DFT results

| compound | symmetry | system | theory | remark | result |
|---|---|---|---|---|---|
| pair of neutral Be and Fe atoms in vacuum | - | lowest-energy spin-unrestricted solution found | scalar-relativistic r²SCAN | spin-contaminated, so the true ground state's may differ | number of excess majority-spin electrons at a distance of 1.3 Å 2; number of excess majority-spin electrons at a distance of 1.4 Å 2; number of excess majority-spin electrons at a distance of 1.5 Å 2; number of excess majority-spin electrons at a distance of 1.6 Å 2; number of excess majority-spin electrons at a distance of 2 Å 4 |
| gas-phase dissociation [(ZnCl2)2]⁺ → ZnCl2⁺ + ZnCl2 | - | - | ωB97M-V//ωB97X-D3(BJ) | not checked against measurements | 0 K dissociation energy 1.51 eV |
| CH3CH2CH3 adsorbed on Al/Co-terminated CoAl(110) | - | - | detailed balance with unit sticking on r²SCAN+rVV10//rev-vdW-DF2 | the same calculation in rev-vdW-DF2 missed its lab check on binding energies; the slab's lower magnetic state isn't used | log10(k_des/s⁻¹) at 200 °C 11.1; log10(k_des/s⁻¹) at 300 °C 11.7; log10(k_des/s⁻¹) at 400 °C 12.2 |
| benzotriazole adsorbed on bare Co(0001) | - | molecular adsorbate, areal density 1.19 nm⁻² | r²SCAN+rVV10 | this method missed its lab check | adsorption energy (negative if bound) -1.91 eV |
| 4H-SiC | - | N_i-N_i complex, 4H polytype, charge +1, spin 1/2, about C1 symmetry, nucleus: C with 4 Si at 1.79 to 1.90 Å, 2.81 Å from the atom with the most spin | r²SCAN on HSE06 geometries | this charge is never the stable one | atomic spin population (Voronoi partitioning) 0.034 electrons |
| the gas-phase ion-pair formation e⁻ + PtO(OH) → PtO⁺ + OH⁻ + e⁻ | - | - | CCSD(T)//ωB97X-D3(BJ) | not checked against measurements; some of this molecule's thresholds have a large triples correction; spin-contaminated | minimum energy thermochemically required for the reaction at 0 K 11.62 eV |
| wurtzite CoO(0001) with 5.7 bridging OH per nm² (a model of cobalt's native oxide) | - | reaction OH* + BuPO3H2 → O2P(OH)Bu* + H2O (BuPO3H2 = butylphosphonic acid), 1.40 nm² cell, gas at 10 Pa | transition-state theory on HSE06-D3(BJ)//r²SCAN+rVV10 | not checked against measurements; an upper limit; with estimated vibrations | Ea,des of the gaseous product at 250 °C (Arrhenius) 1.23 eV; log10 k in s⁻¹ for the product desorption step at 250 °C 4.1 |
| a Si dangling bond (backed by two Si and one O) with added F near the interface of HfO2/SiO2 on Si(001) | - | 0.6 Å into the Si from interface 1, the upper (001) face of Si against SiO2 | r2SCAN | one site in one model; shallow levels aren't counted; a lower structure may be missing | stable charge state throughout the Si band gap 0.00 e |
| amorphous InGaZnO4 (cooled at 270 K/ps) | - | O atom (bonded to 1 In, 1 Ga and 1 Zn; 3.31 Å from the defect) at an O vacancy holding one H (charge -1; as H on metal; the missing O was bonded to 2 In, 1 Ga and 1 Zn; nearest metals Zn at 1.8 Å, In at 1.8 Å, Ga at 1.9 Å, In at 2.7 Å and Ga at 3.3 Å) | LAK on r²SCAN geometries | such values missed their lab check; a learned potential made the glass; it may ionize in a larger cell; metals trap two of the electrons, and in HSE06 such forms are almost never as stable as charge +1; includes a lasting rearrangement of the glass | ¹⁷O quadrupole coupling constant (C_Q) 4.43 MHz |
| heavily silicon-doped In2O3 (Ia-3) with 6.25% indium-site substitution (1.9×10²¹ cm⁻³) | - | periodically repeated neutral dopants, site with 6 O neighbors and point symmetry -3, r2SCAN lattice constants of the pristine host, no SOC | LAK on r²SCAN geometries | not checked against measurements; another form is close in energy, and other methods may prefer it | energy shift of the top of the valence band on doping, with the cores of the host atoms lined up 0.012 eV; band-unfolding weight of the VBM state 77 %; fraction of the valence band edge state on silicon 0.1 %; energy shift of the bottom of the conduction band on doping, with the cores of the host atoms lined up -0.118 eV; unfolded spectral weight of the conduction band minimum 97 %; Si-projected weight of the conduction-band edge 2.0 % |
| gas-phase ion-pair formation e⁻ + AlCl(OtBu) → AlCl⁻ + OtBu⁺ (rearranged) + e⁻ | - | - | CCSD(T)//ωB97X-D3(BJ) | not checked against measurements | minimum energy thermochemically required for the reaction at 0 K 8.74 eV |
| reaction H2* → 2 H* on Al/Sc-terminated Al3Sc(111) precovered with 10.3 H per nm² | - | supercell area of 1.16 nm² | harmonic transition-state theory on rev-vdW-DF2 | this method missed its lab check on clean surfaces' barriers | log10(k1/s⁻¹), forward step, T = 200 °C 5.8; log10(k1/s⁻¹), forward step, T = 300 °C 6.9; log10(k1/s⁻¹), forward step, T = 400 °C 7.7; log10(k_rev/s⁻¹) at 300 °C, per site at unit coverages 6.2; log10 of the reactive sticking coefficient at 300 °C, neglecting site blocking by the layer -6.9 |
| a-InGaZnO (In:Ga:Zn = 3:1:1) | - | In atom (bonded to 5 O; 3.15 Å from the defect) at an O vacancy holding two H (charge 0; as two H on metals; the missing O was bonded to 3 In and 1 Ga; nearest metals Ga at 1.8 Å, In at 2.3 Å, In at 2.7 Å, In at 2.7 Å and In at 3.4 Å) | r2SCAN | not checked against measurements; a learned potential made the glass; with the core hole its sign may differ | In 1s BE shift (initial state only) vs. mean In BE of the defect-free film -0.19 eV; initial-state contribution to the In 1s binding energy shift, referenced to the same atom with no defect present -0.34 eV |
| Cu interstitial in hydrogenated amorphous silicon carbonitride (a-SiCN:H, 39 at.% H) | - | mean over the most stable site of each cell | PBEsol on r²SCAN geometries | not checked against measurements; the glass is a bond-switching model | (+1/-1) thermodynamic transition level above the valence band edge 1.77 eV |
| C | Fd-3m | Ga on C's site, in its lowest form at each charge | HSE06 | a charge isn't stable at this strain | formation energy relative to the unstrained crystal at +2% biaxial strain in the (001) plane, most stable orientation, defect charge +1, Fermi energy at the valence band edge -936 meV |
| amorphous SiO2 film surface with an areal OH density of 4.1/nm² | - | reaction O-[C4H12NSi]* + Zr(NMe2)4 → O-Zr(NMe2)3* + [C4H12NSi]NMe2 (Zr(NMe2)4 = tetrakis(dimethylamido)zirconium) at a full inhibitor layer of bis(dimethylamino)dimethylsilane (bound by SiMe2(NMe2)2 + H* → SiC4H12N* + C2H7N; 2.1 per nm²), less one molecule per cell,, surface cell area 1.45 nm² | HSE06-D3(BJ)//r²SCAN+rVV10 | not checked against measurements; one patch of a glass that a learned potential made; the reference layer relaxed to a lower form; the slab has a lower form | transition-state energy referenced to the reactants at infinite separation 0.66 eV; transition-state energy relative to the adsorbed state 1.58 eV; adsorbed-product state energy with respect to the isolated reactants -0.89 eV; ΔE, separated reactants → separated products -0.45 eV |
| Pca2₁ ZrO2 with Ge on 6.25% of cation sites, the dopants filling neighbouring cation planes one after another along b | - | no external stress, supercell composition Zr30Ge2O64 | PBEsol | not checked against measurements | orientationally averaged ε∞ 5.45 |
| Ge(001)-(2×1), bare except at the reaction site | - | reaction H* + H* → H2(g) (recombinative desorption) at the two atoms of one dimer (Ge-H and Ge-H), 2.56 nm² supercell | RPBE//r²SCAN+rVV10 | not checked against measurements; other bonds change too; the surface rearranged as it relaxed | energy change of reaction, final state = separated products 0.68 eV; energy change of reaction up to the adsorbed products 0.71 eV; energy of desorption of the gaseous product -0.03 eV |
| aqueous-phase Ge–O bond scission by HF + H3O⁺ in the GeO2 model cluster GeCl3-OGeH3 | - | with 3 extra water molecules treated explicitly, 1 mol L⁻¹ preassembled etchant, via an associative pathway | ωB97M-V/C-PCM//B3LYP-D4 | this method missed its lab check | maximum Gibbs energy rise from the reactants or any minimum to a later transition state at 25 °C 59.7 kJ mol⁻¹; log₁₀(k_TST/s⁻¹) per bond (25 °C, [preassociated etchant] = 1 M) 2.3 |
| SiH2* dissociation to SiH* + H* at the (10-11) surface of ruthenium | - | - | harmonic transition-state theory on optB88-vdW//rev-vdW-DF2 | the same calculation in rev-vdW-DF2 missed its lab check on barriers | log10(k1/s⁻¹), forward step, T = 200 °C 13.0; log10(k1/s⁻¹), forward step, T = 300 °C 13.1; log10(k1/s⁻¹), forward step, T = 400 °C 13.1; log10(k_rev/s⁻¹) at 300 °C, per site at unit coverages 6.1 |
| ligand substitution in water (C4H4O5²⁻ + [Ru(H2O)6]³⁺ ⇌ [Ru(C4H4O5)(H2O)4]⁺ + 2 H2O) | - | ligand, in any protonation state: L-malate | LC-ωPBE-D3(BJ)/SMD//B3LYP-D4 with no outer waters | the same calculation in ωB97M-V/SMD missed its lab check; the method's mean absolute error on like measurements is 8.8 log units | log10 K_assoc at T = 25 °C 28.2 |
| pseudomorphic Co on Rh(110) | - | - | r²SCAN+rVV10 | this method missed its lab check on wetting; the slab's magnetism may be an artefact | adsorption energy per atom of the first monolayer, free-atom reference (positive = exothermic) 5.05 eV; energy change per atom on swapping the first monolayer with the substrate's outermost layer 0.19 eV |
| Σ33 (441)[1-10] symmetric tilt grain boundary in CsCl-type NiAl | - | - | LAK + Landauer transport | the same calculation in r2SCAN missed its lab check on pure metals' clean boundaries | areal resistance 0.556 fΩ m²; 1 − T̄ (T̄ = mean electron transmission probability) 36.7 %; ballistic Landauer conductance per unit area 0.6592 ×10¹⁵ S/m² |
| amorphous In-Zn oxide (In:Zn = 5:1) | - | Zn atom (bonded to 5 O at 1.98 to 2.24 Å), defect-free, quenched sample 1 | r2SCAN | such values missed their lab check; a learned potential made the glass | ⁶⁷Zn quadrupolar coupling constant C_Q -18.5 MHz; EFG asymmetry parameter η 0.55 |
| wurtzite-structure AlN with 8.33% of its cation sites occupied by Nd | - | zero stress, one Al44Nd4N48 special quasirandom structure (SQS) | PBEsol | not checked against measurements | unit-cell parameter a 3.182 angstrom; lattice constant c 5.060 angstrom |
| a shorted capacitor of polar (Pca21) Hf0.5Zr0.5O2 (001) between W(110) electrodes | - | 8 cation planes thick, ordered alloy, bcc W strained to fit the film, abrupt single-domain model, polarization counted from cubic fluorite, with 1/2 O added for each outermost cation at its top interface, polarized toward the top interface | r²SCAN+rVV10 | not checked against measurements | normalized out-of-plane polarization P/P_bulk in the middle of the film 99 % |
| AlRu | Pm-3m, No. 221 | stretched along [110], otherwise unconstrained | PBEsol | not checked against measurements; in r2SCAN an instability sets in before the peak | engineering strain at the peak of the tensile stress–strain curve 27.5 % |
| a-InGaZnO (In:Ga:Zn = 1:1:2) | - | O atom (bonded to 1 In, 1 Ga and 1 Zn; 2.95 Å from the defect) at an O vacancy (charge +2; the missing O was bonded to 2 Ga and 1 Zn; nearest metals Ga at 1.7 Å, Zn at 1.9 Å, Ga at 1.9 Å, Zn at 3.3 Å and In at 3.3 Å) | r2SCAN | such values missed their lab check; a learned potential made the glass; the structure isn't a minimum in HSE06; includes a lasting rearrangement of the glass | ¹⁷O quadrupole coupling constant (C_Q) 5.41 MHz; EFG asymmetry parameter η 0.42 |
| (0001) surface of β-Si3N4 bearing 6.0 NH2 and 6.0 NH per square nanometer | - | band of the C-H stretch of CH bonded to two C and Hf (5 modes per cell) at the reacting site after the step N-H* + HfCp(NMe2)3 → N-Hf(C5H5)(NMe2)2* + HNMe2, 1.5 nm² surface cell | r²SCAN+rVV10 | the product may have lower forms | mean length of the bonds involved in the stretch 1.081 angstrom; k∥ (Cartesian, interatomic, along the bond) 33.5 eV/Å² |
| adsorbed CH3C on the (111) surface of rhodium | - | supercell area of 1.01 nm² | optB88-vdW//rev-vdW-DF2 | - | mean reaction energy per adsorbate for forming the adlayer from CH4(g) and H2(g), at 8.9 nm⁻² 1.24 eV; mean reaction energy per adsorbate for forming the adlayer from CH4(g) and H2(g), at 9.9 nm⁻² 1.45 eV |
| a-InGaZnO (In:Ga:Zn = 4:1:1) | - | In atom (neighbours O at 2.07, 2.12, 2.13, 2.13 and 2.32 Å; nearest metal Zn at 3.10 Å; 4.06 Å from the defect) at an O vacancy (charge +1; the missing O was bonded to 2 In and 1 Ga; nearest metals In at 1.9 Å, In at 2.0 Å, Ga at 2.8 Å, In at 3.2 Å and In at 4.0 Å) | LAK on r²SCAN geometries | not checked against measurements; a learned potential made the glass; it may ionize in a larger cell; the isotropic part lacks core polarization; this form is never the stable one in HSE06 | A_iso(¹¹⁵In) 99.0 MHz; weakest principal hyperfine coupling to the indium-115 nucleus 97.0 MHz; middle eigenvalue of the In-115 hyperfine matrix (ordered by magnitude) 97.0 MHz; ¹¹⁵In hyperfine coupling tensor principal component (largest in magnitude) 105 MHz |
| ferroelectric orthorhombic (Pca2_1) ZrO2(001) sandwiched between short-circuited Si-terminated CoSi2(001) electrodes | - | monodomain ferroelectric 8 cation layers thick, CoSi2 (CaF2 structure) constrained to its in-plane lattice, abrupt interfaces, polarization with respect to Fm-3m fluorite | self-consistent HSE06 on r²SCAN+rVV10 geometries | the same calculation in HSE06 missed its lab check; a hybrid is unreliable in the metal | φBn at the interface where P points from the electrode into the film 1.76 eV; electron Schottky barrier height with polarization pointing toward the interface 1.76 eV; hole injection barrier at the electrode from which the polarization points away 3.75 eV; hole injection barrier at the electrode to which the polarization points 3.75 eV |